Calculated properties

formula & space group & system & theory & remark & surface energy [J m-2] & lab value \\
\hline
(20$\bar{2}$1) Mn$_2$GeC surface & P6$_3$/mmc & - & DFT (r2SCAN) & - & 1.43 & - \\
(110) KCo$_3$Ru$_4$O$_{12}$ surface & Im$\bar{3}$ & - & DFT (r2SCAN) & - & 1.44 & - \\
(01$\bar{1}$3) Sc$_2$Au$_4$ZnAl surface & P$\bar{3}$m1 & - & DFT (r2SCAN) & - & 1.43 & - \\
TaAsTe & Immm & (011) surface & DFT (r2SCAN) & - & 0.21 & - \\
(001) orthorhombic Fe$_2$P surface & - & - & DFT (r2SCAN) & - & 1.89 & - \\
(001) Fe$_{14}$CoGe surface & Cmmm & - & DFT (r2SCAN) & - & 2.21 & - \\
(0001) PI$_3$ surface & P6$_3$ & - & DFT (r2SCAN) & - & 0.04 & - \\
ScNiAl2 & Cmcm & (021) surface, no spin & DFT (r2SCAN) & - & 1.83 & - \\
CdZn2TeSe2 & Cmc21 & (310) surface & r2SCAN+rVV10 & - & 0.43 & - \\
(001) LiFeCr$_4$S$_8$ surface & P$\bar{1}$ & - & DFT (r2SCAN) & may be polar & 0.75 & - \\
(221) VPt$_3$ surface & Pm$\bar{3}$m & - & DFT (r2SCAN) & - & 2.17 & - \\
(110) Sr$_6$Sn$_2$NF surface & Fm$\bar{3}$m & - & r2SCAN+rVV10 & - & 0.87 & - \\
(110) AcBiThO$_6$ surface & Imm2 & - & DFT (r2SCAN) & perhaps lowered by a distortion & 0.40 & - \\
(110) Ca$_2$SiO$_4$ surface & I$\bar{4}$2d & - & DFT (r2SCAN) & - & 1.05 & - \\
(001) ZnGeSb$_2$ surface & Pmma & - & r2SCAN+rVV10 & - & 0.61 & - \\
Ni9Sn & Cmmm & (131) surface & DFT (r2SCAN) & - & 1.94 & - \\
(01$\bar{1}$2) BaMoO$_3$ surface & R$\bar{3}$m & - & DFT (r2SCAN) & - & 1.11 & - \\
(116) LaMn$_2$Ge$_2$H surface & I4mm & - & DFT (r2SCAN) & - & 0.94 & - \\
(11$\bar{2}$3) InSn$_3$Sb surface & R3m & - & r2SCAN+rVV10 & - & 0.74 & - \\
(110) monoclinic ZrMo$_2$O$_8$ surface & C2/c & - & DFT (r2SCAN) & - & 0.56 & - \\
(121) Mg$_3$MoN$_4$ surface & P$\bar{1}$ & - & DFT (r2SCAN) & - & 1.05 & - \\
(201) Ti$_4$MnAl$_3$ surface & P4/mmm & - & DFT (r2SCAN) & - & 1.73 & - \\
(102) ScV$_2$Pd$_4$Sb$_4$ surface & I$\bar{4}$2m & - & DFT (r2SCAN) & - & 1.06 & - \\
(111) MnMoN surface & Pmn2$_1$ & - & DFT (r2SCAN) & - & 1.89 & - \\
(0001) rhombohedral CsGeBr$_3$ surface & - & - & r2SCAN+rVV10 & - & 0.21 & - \\
(110) K$_5$BaNb$_6$O$_{18}$ surface & Immm & - & DFT (r2SCAN) & - & 1.14 & - \\
(10$\bar{1}$2) Ta$_2$OsC surface & P6$_3$/mmc & - & DFT (r2SCAN) & - & 2.63 & - \\
(21$\bar{3}$0) wurtzite HgSe surface & P6$_3$mc & - & DFT (r2SCAN) & - & 0.16 & - \\
tetragonal Bi2FeMoO7 & #76 & (120)-oriented surface & r2SCAN+rVV10 & - & 0.81 & - \\
(110) Mn$_3$Ga surface & Pm$\bar{3}$m & - & DFT (r2SCAN) & - & 1.67 & - \\
(11$\bar{2}$0) α-Fe$_2$O$_3$ surface & - & - & DFT (r2SCAN) & - & 1.39 & Fe2O3 (R-3c): mean surface energy = 1.35 J/m² (300 K) \\
(001) PdTe$_7$O$_{15}$ surface & P1 & - & r2SCAN+rVV10 & - & 0.27 & - \\